crystal & case & theory & remark & result \\
\hline
a-InGaZnO4 (cooling rate 3 K/ps) & O atom (bonded to 1 In and 3 Zn; 2.61 Å from the defect) at an O vacancy holding two H (charge +2; as one H on metal and a hydroxyl; the missing O was bonded to 2 In, 1 Ga and 1 Zn; nearest metals Ga at 1.9 Å, Zn at 2.1 Å, In at 2.3 Å, In at 2.5 Å and Zn at 3.3 Å) & LAK on r2SCAN geometries & such values missed their lab check; a learned potential made the glass & C_Q(¹⁷O) -1.94 MHz \\
self-trapped holes (a peroxide at charge +2) in amorphous In-Ga oxide (In:Ga = 1:1) & on atoms within a few Å of an O site at the top of the valence band, originally bonded to Ga at 1.87 Å, In at 2.04 Å, In at 2.23 Å, Fermi level at the conduction band minimum, against the perfect film & HSE06 & a learned potential made the glass; not checked against measurements, and a related check on crystals missed; a single hole may be bound too weakly; one site in one model; a lower form of another sort isn't counted & E_f (q = +1) 1.53 eV \\
α-cristobalite SiO2(101) at a coverage of 4.9 NH2 nm⁻² & band of the antisymmetric C-H stretch of CH3 bonded to N (the lower in wavenumber of 2 such; 3 modes per cell) at the reacting site after the step N-H* + Hf(NEtMe)4 → N-Hf(NEtMe)3* + HNEtMe, 1.6 nm² cell & PBEsol & not checked against measurements; one of several forms of this termination; the product may have lower forms; rough, from few k-points & absolute IR intensity A per cell (E ∥ surface, both directions summed) 130 km/mol \\
the gas-phase reaction Zn(acac)2 + H2O → Zn(OH)(acac) + Hacac & acac: acetylacetonato & ωB97M(2)//PBE0-D3(BJ) & not checked against measurements & ΔrH(298 K) 97.1 kJ/mol \\
N2O on free-standing graphene & coverage 0.77 per nm², intact & r2SCAN+rVV10 & - & adsorption energy, negative when adsorption is favourable -0.19 eV \\
P42/nmc tetragonal HfO2 containing 6.25% scandium and 3.12% tungsten on the metal sites & stress-free, one quasi-random Hf29Sc2WO64 cell & r2SCAN+rVV10 & this method missed its lab check; linear only in small fields; functionals disagree widely & mean static k value at fixed strain 65.1; smallest principal component of the clamped static dielectric tensor 18.3; intermediate principal static κ at fixed strain 78.0; highest principal static k value at fixed strain 98.8 \\
Br-substituted 2H-WS2 (P63/mmc, 6.25% of the S sublattice, 2.3×10²¹ dopants/cm³) & bulk layered crystal, periodic array of neutral dopants, at the undoped r2SCAN+rVV10 lattice, no spin-orbit coupling & LAK on r2SCAN+rVV10 geometries & not checked against measurements & shift of the lowest split CBM level upon doping -0.455 eV; spectral weight of the lowest level formed by splitting of the conduction band edge Ec 25 %; energy of the second-lowest split conduction-band-edge level in the doped crystal relative to the undoped edge -0.214 eV; fraction of conduction-band-edge spectral weight in the second lowest of the split levels 28 %; energy shift upon doping of the third-lowest level of the split conduction band minimum -0.103 eV; spectral weight of the third-lowest level into which the conduction band edge splits 30 % \\
butanal adsorbed on 4H-SiC(0001), with one OH on each top Si atom & coverage 1.02 per nm², intact & rev-vdW-DF2//r2SCAN+rVV10 & not checked against measurements; an idealized termination & adsorption energy, negative when adsorption is favourable -0.42 eV \\
an isolated pair of neutral Ca and Rh atoms & lowest electronic state found, head-on collision, by centre-of-mass energy & scalar-relativistic Hartree-Fock & not checked against measurements & classical turning point at 3000 eV 0.3982 Å \\
α-GaN & Cr_Ga & r²SCAN & - & nearest-neighbour distance dNN of Cr (neighbour: N), charge 0 1.95 Å; Δr(Cr) from the lattice site, q = 0 0.06 Å \\
Pt 3-mer on monolayer hexagonal BN & unreacted with the surface & rev-vdW-DF2 & the same calculation in r2SCAN+rVV10 missed its lab check & energy of the heaped or upright form less the flat-lying form -1.59 eV \\
a single Mo adatom on bare TiC(100) & - & r2SCAN+rVV10 & - & nearest-neighbor C distance at the lowest-energy site 1.95 Å; height above the topmost atom of the clean surface at the most stable adsorption site 1.61 Å; Bader charge at the lowest-energy site 0.57 e; unsigned Hirshfeld spin moment of the adatom in its ground-state adsorption site 0.00 Bohr magnetons \\
amorphous WO3 with 4.1 OH per nm² (a model of tungsten's native oxide) versus methylated amorphous SiO2 (a model of SiOCH), with 2.8 Si-CH3 and 1.4 OH per nm² & initial uptake of bis(ethylcyclopentadienyl)ruthenium after the inhibitor (dimethylamino)trimethylsilane (100 Pa; a layer with a one-molecule gap in each cell wherever it stays, which leaves SiOCH with none), precursor at 10 Pa & transition-state theory on rev-vdW-DF2//r2SCAN+rVV10 (no better than guessing on published processes) & this method missed its lab check on sticking probabilities; first steps on ideal surfaces, not a film's selectivity; one patch of a glass that a learned potential made; the limits are for a further step that takes 1 s or no time; the slab may have a lower form; this approach missed its lab check on selectivity; uptake on SiOCH may be too high; uptake on oxidised W may be too low & lower limit of log10(uptake rate on oxidized W / uptake rate on SiOCH) at 150 °C -11.8; log10(rox-W/r_SiOCH) upper bound (150 °C) -8.8 \\
freestanding anatase (I41/amd) TiO2 (112) slab with 6 cation layers & with 2 H2O taken up on each face per 29 Å² cell & LDA on r2SCAN+rVV10 geometries & the same calculation in r2SCAN+rVV10 missed its lab check & surface energy σ (mean of both faces, relative to the crystal and free H2O at 0 K) -0.62 J/m^2; integral adsorption energy per H2O, starting from the uncovered film (negative for exothermic uptake) -1.552 eV \\
amorphous Si2N2O with 1.7 NH2, 3.4 OH and 3.4 NH per nm² & Si3H8 adsorbed, 1.18 nm² cell & r2SCAN+rVV10 & one patch of a glass that a learned potential made; the slab has a lower form & Δμz of the cell on adsorption, with z along the outward normal and positive meaning positive end outward -0.14 e Å; ZPVE contribution to the adsorption energy 0.05 eV; adsorption entropy ΔS_ads at 250 °C and 1 bar, harmonic approximation -174 J/(mol K) \\
Si dangling bond (backed by three C) with added NH2 near the interface of SiO2 on the polar faces of 4H-SiC & 0.8 Å into the 4H-SiC from interface 1, the Si face, (0001), of 4H-SiC against SiO2 & HSE06 & one site in one model; the site was built around H, so may be tight; a lower structure may be missing; the passivant also bonds to other atoms; not checked against measurements & BE relative to a free NH2 radical (positive = bound), charge state 0 initial and final 3.42 eV; binding energy (positive if bound) relative to a free NH2 radical (Fermi level at the VBM of 4H-SiC) 1.70 eV; binding energy (positive if bound) relative to a free NH2 radical (Fermi level at mid-gap of 4H-SiC) 3.27 eV; binding energy (positive if bound) relative to a free NH2 radical (Fermi level at the CBM of 4H-SiC) 3.34 eV \\
slab model of the tetragonal ZrO2 (100) surface (P42/nmc, free-standing, 8 cation layers) & indexed on a 3.6 × 3.6 × 5.2 Å cell, 2×1 cell, bare & r2SCAN+rVV10 & not checked against measurements; the film left that phase as it relaxed, and what it became depends on the search & mean cation–anion bond length in cation layer 1 (numbered from the surface, average of the two faces) 2.114 Å; mean cation–anion bond length in cation layer 2 (numbered from the surface, average of the two faces) 2.142 Å; mean cation–anion bond length in cation layer 3 (numbered from the surface, average of the two faces) 2.123 Å; mean cation–anion bond length in cation layer 4 (numbered from the surface, average of the two faces) 2.132 Å \\
β-ZrF4(100) & reaction Zr* + 4 F* + NH3(g) → Zr vacancy + ZrF4(NH3)(g) at a top Zr atom (originally bonded to 6 F), 1.54 nm² cell & ωB97M-V//r2SCAN+rVV10 & not checked against measurements & overall reaction energy per removed atom 2.44 eV \\
single antimony atom substituted into the rhodium lattice 1.2 Å beneath the (110) face & - & rev-vdW-DF2 & this method missed its lab check on pure metals & E_subst for Sb replacing Rh, with μ(Sb) = E(SbH3, gas) − (3/2)E(H2, gas) and μ(Rh) = E(solid Rh) per atom -2.53 eV; segregation energy ΔE_seg referenced to a like site 5.2 Å beneath the surface (negative values favour this site) -0.76 eV \\
the reaction NH* → H* + N* on Mo(110) & - & harmonic transition-state theory on RPBE//rev-vdW-DF2 & - & log10 of the rate constant of the forward reaction in s⁻¹ at 200 °C 2.4; log10 of the rate constant of the forward reaction in s⁻¹ at 300 °C 4.3; log10 of the rate constant of the forward reaction in s⁻¹ at 400 °C 5.7; log10 of the reverse rate constant in s⁻¹ at 300 °C, per site at unit coverages 1.6 \\
Si(001)/Si4O5N2 system & Si dangling bond (backed by three Si, a model of the Pb1 centre) near the interface, 1.0 Å into the Si from interface 2, total charge 0, reaction: Si-H + H2O → Si-OH + H2 & HSE06 & one path at one site in one model; the bonds that change differ from those named; the products have a lower arrangement; not checked against measurements & backward barrier 1.22 eV; ΔE_rxn 0.74 eV \\
substitutional Ru at the Ti site 0.6 Å below the Si/Ti-terminated C54-TiSi2(131) surface & axes a < b < c & BEEF-vdW on rescaled rev-vdW-DF2 geometries & the same calculation in rev-vdW-DF2 missed its lab check on pure metals & Ru_Ti defect formation energy with chemical potentials from solid Ru and solid Ti -0.32 eV; segregation energy ΔE_seg referenced to a like site 4.6 Å beneath the surface (negative values favour this site) -0.55 eV \\
orthorhombic Pca2_1 HfO2:La (6.25% of cation sites) with compensating vacancies on 1.56% and additional uncompensated vacancies on 3.12% of the O sites & stress-free, one quasi-random Hf30La2O61 cell, single domain, axis 1 the long one and 3 along the polarization as counted from fluorite & HSE06 & not checked against measurements & C44 91 GPa; C55 76 GPa; C66 112 GPa \\
Ga vacancy with added 2 H near the interface of amorphous SiO2 on amorphous InGaZnO4 (model 2) & 2.4 Å into the amorphous InGaZnO4 from interface 1 & HISS & one site in one model; the defect moves or rebonds away from this site; includes a wider rearrangement of the stack; the same calculation in HSE06 missed its lab check & Fermi level above the amorphous InGaZnO4 VBM at which charge states +3 and +1 have equal formation energy 1.69 eV; Fermi level above the amorphous InGaZnO4 VBM at which charge states +1 and -1 have equal formation energy 1.79 eV \\